{"compound": "Sn2Cu2NiAg3", "space_group": "No. 38", "method": "PBEsol", "remark": "without LO-TO splitting", "highest-frequency Γ mode without LO–TO splitting [1/cm]": 195}
{"compound": "Ag2In2SeS3", "space_group": "C2", "system": "+1% biaxial strain in the (001) plane", "method": "HSE06", "remark": "without LO-TO splitting", "highest-frequency Γ mode without LO–TO splitting [1/cm]": 319}
{"compound": "In5AgY", "space_group": "No. 123", "method": "PBEsol", "remark": "without LO-TO splitting", "highest-frequency Γ mode without LO–TO splitting [1/cm]": 166}
{"compound": "Ag2Cu5", "space_group": "I4/mmm", "method": "MACE-MPA-0 (machine-learned potential)", "remark": "without LO-TO splitting", "highest-frequency Γ mode without LO–TO splitting [1/cm]": 221}
{"compound": "SnTaSSe3", "space_group": "No. 156", "method": "rVV10", "remark": "without LO-TO splitting", "highest-frequency Γ mode without LO–TO splitting [1/cm]": 314}
{"compound": "ZnFe6Ge", "space_group": "No. 123", "system": "(001) in-plane biaxial strain of +1.6%", "method": "PBEsol", "remark": "without LO-TO splitting", "highest-frequency Γ mode without LO–TO splitting [1/cm]": 306}
{"compound": "MnKSe2", "space_group": "No. 119", "system": "keeping the KMnTe2 lattice", "method": "PET-OMat-S (machine-learned potential)", "remark": "without LO-TO splitting", "highest-frequency Γ mode without LO–TO splitting [1/cm]": 194}
{"compound": "SrRaSe2", "space_group": "No. 166", "method": "HSE06", "remark": "without LO-TO splitting", "highest-frequency Γ mode without LO–TO splitting [1/cm]": 140}